Simulation summary

Q: What does DFT (r2SCAN) give for Ag5Al2 (space group Immm)?
A: The states at the Fermi level per eV per atom of its element (Ag 4d) is 0.051 and the states at the Fermi level per eV per atom of its element (Al 3p) is 0.38.

Q: What does DFT (r2SCAN) give for VPd15Sn4 (space group P4/mmm)?
A: The states at the Fermi level per eV per atom of its element (V 3d) is 0.98, the states at the Fermi level per eV per atom of its element (Pd 4d) is 0.13, the states at the Fermi level per eV per atom of its element (Sn 5s) is 0.023 and the states at the Fermi level per eV per atom of its element (Sn 5p) is 0.18.

Task: estimate the r2SCAN+rVV10 result for NiMn2Te3 (space group P21/m).
Answer: states at the Fermi level per eV per atom of its element (Ni 3d) 0.65, states at the Fermi level per eV per atom of its element (Mn 3d) 0.18, states at the Fermi level per eV per atom of its element (Te 5s) 0.006 and states at the Fermi level per eV per atom of its element (Te 5p) 0.38

Task: estimate the r2SCAN+rVV10 result for NiZrTe2 (space group Cmce).
Answer: states at the Fermi level per eV per atom of its element (Ni 3d) 0.21, states at the Fermi level per eV per atom of its element (Zr 4d) 0.24, states at the Fermi level per eV per atom of its element (Te 5s) 0.005 and states at the Fermi level per eV per atom of its element (Te 5p) 0.17

Task: estimate the DFT (r2SCAN) result for RhPtAu2 (space group P4mm).
Answer: states at the Fermi level per eV per atom of its element (Rh 4d) 1.25, states at the Fermi level per eV per atom of its element (Pt 5d) 0.62 and states at the Fermi level per eV per atom of its element (Au 5d) 0.12

Task: estimate the DFT (r2SCAN) result for Rh2AuZn3 (space group P4/mmm).
Answer: states at the Fermi level per eV per atom of its element (Rh 4d) 0.41, states at the Fermi level per eV per atom of its element (Au 5d) 0.041 and states at the Fermi level per eV per atom of its element (Zn 3d) 0.010

Q: What does DFT (r2SCAN) give for ZrAu6Al2 (space group P-3m1)?
A: The states at the Fermi level per eV per atom of its element (Zr 4d) is 1.15, the states at the Fermi level per eV per atom of its element (Au 5d) is 0.13 and the states at the Fermi level per eV per atom of its element (Al 3p) is 0.49.

Task: estimate the DFT (r2SCAN) result for CaAg4Al8Si (space group P4mm).
Answer: states at the Fermi level per eV per atom of its element (Ca 3d) 0.30, states at the Fermi level per eV per atom of its element (Ag 4d) 0.038, states at the Fermi level per eV per atom of its element (Al 3p) 0.28 and states at the Fermi level per eV per atom of its element (Si 3p) 0.26

Task: estimate the DFT (r2SCAN) result for Ta6Rh5Pd (space group Immm).
Answer: states at the Fermi level per eV per atom of its element (Ta 5d) 0.87, states at the Fermi level per eV per atom of its element (Rh 4d) 0.35 and states at the Fermi level per eV per atom of its element (Pd 4d) 0.17

Q: What does DFT (r2SCAN) give for CaIr2GaGe (space group P4/nmm)?
A: The states at the Fermi level per eV per atom of its element (Ca 3d) is 0.25, the states at the Fermi level per eV per atom of its element (Ir 5d) is 0.33, the states at the Fermi level per eV per atom of its element (Ga 4s) is 0.059, the states at the Fermi level per eV per atom of its element (Ga 4p) is 0.32, the states at the Fermi level per eV per atom of its element (Ge 4s) is 0.055 and the states at the Fermi level per eV per atom of its element (Ge 4p) is 0.20.

Task: estimate the r2SCAN+rVV10 result for Y3Se4 (space group C2/m).
Answer: states at the Fermi level per eV per atom of its element (Y 4d) 0.53 and states at the Fermi level per eV per atom of its element (Se 4p) 0.051

Task: estimate the DFT (r2SCAN) result for Sc3NbCo8 (space group R3m).
Answer: states at the Fermi level per eV per atom of its element (Sc 3d) 0.45, states at the Fermi level per eV per atom of its element (Nb 4d) 1.08 and states at the Fermi level per eV per atom of its element (Co 3d) 0.90

Task: estimate the DFT (r2SCAN) result for Mn2Ir (space group Pnma).
Answer: states at the Fermi level per eV per atom of its element (Mn 3d) 0.46 and states at the Fermi level per eV per atom of its element (Ir 5d) 0.55

Q: What does DFT (r2SCAN) give for WMo4Si3 (space group I4/mcm)?
A: The states at the Fermi level per eV per atom of its element (W 5d) is 0.46, the states at the Fermi level per eV per atom of its element (Mo 4d) is 0.79 and the states at the Fermi level per eV per atom of its element (Si 3p) is 0.063.

Q: What does DFT (r2SCAN) give for Heusler Pd2TiAl (space group Fm-3m)?
A: The states at the Fermi level per eV per atom of its element (Pd 4d) is 0.41, the states at the Fermi level per eV per atom of its element (Ti 3d) is 1.77 and the states at the Fermi level per eV per atom of its element (Al 3p) is 0.44.

Q: What does DFT (r2SCAN) give for Sr3Au9Sn2 (space group Immm)?
A: The states at the Fermi level per eV per atom of its element (Sr 4d) is 0.30, the states at the Fermi level per eV per atom of its element (Au 5d) is 0.063, the states at the Fermi level per eV per atom of its element (Sn 5s) is 0.067 and the states at the Fermi level per eV per atom of its element (Sn 5p) is 0.48.

Task: estimate the DFT (r2SCAN) result for La2Co4GaGe3 (space group P-4m2).
Answer: states at the Fermi level per eV per atom of its element (La 5d) 0.64, states at the Fermi level per eV per atom of its element (La 4f) 0.099, states at the Fermi level per eV per atom of its element (Co 3d) 0.87, states at the Fermi level per eV per atom of its element (Ga 4s) 0.031, states at the Fermi level per eV per atom of its element (Ga 4p) 0.45 and states at the Fermi level per eV per atom of its element (Ge 4s) 0.030

Q: What does DFT (r2SCAN) give for TaRu3 (space group I4/mmm)?
A: The states at the Fermi level per eV per atom of its element (Ta 5d) is 0.44 and the states at the Fermi level per eV per atom of its element (Ru 4d) is 1.02.

Q: What does DFT (r2SCAN) give for Ti4CBi2 (space group I4/mmm)?
A: The states at the Fermi level per eV per atom of its element (Ti 3d) is 0.71, the states at the Fermi level per eV per atom of its element (C 2p) is 0.082, the states at the Fermi level per eV per atom of its element (Bi 6s) is 0.008 and the states at the Fermi level per eV per atom of its element (Bi 6p) is 0.15.

Q: What does DFT (r2SCAN) give for LaMnPt2 (space group R-3m)?
A: The states at the Fermi level per eV per atom of its element (La 5d) is 0.50, the states at the Fermi level per eV per atom of its element (La 4f) is 0.048, the states at the Fermi level per eV per atom of its element (Mn 3d) is 0.20 and the states at the Fermi level per eV per atom of its element (Pt 5d) is 0.10.

Task: estimate the DFT (r2SCAN) result for ScCo6Si4 (space group P-6m2).
Answer: states at the Fermi level per eV per atom of its element (Sc 3d) 0.35, states at the Fermi level per eV per atom of its element (Co 3d) 0.62 and states at the Fermi level per eV per atom of its element (Si 3p) 0.12

Q: What does DFT (r2SCAN) give for ScZr2Al2 (space group P4/mbm)?
A: The states at the Fermi level per eV per atom of its element (Sc 3d) is 1.58, the states at the Fermi level per eV per atom of its element (Zr 4d) is 1.44 and the states at the Fermi level per eV per atom of its element (Al 3p) is 0.24.

Q: What does DFT (r2SCAN) give for La4PdPt2 (space group C2/m)?
A: The states at the Fermi level per eV per atom of its element (La 5d) is 0.72, the states at the Fermi level per eV per atom of its element (La 4f) is 0.077, the states at the Fermi level per eV per atom of its element (Pd 4d) is 0.079 and the states at the Fermi level per eV per atom of its element (Pt 5d) is 0.055.

Q: What does DFT (r2SCAN) give for ScTi3Ga3 (space group P63/m)?
A: The states at the Fermi level per eV per atom of its element (Sc 3d) is 0.51, the states at the Fermi level per eV per atom of its element (Ti 3d) is 0.76, the states at the Fermi level per eV per atom of its element (Ga 4s) is 0.010 and the states at the Fermi level per eV per atom of its element (Ga 4p) is 0.13.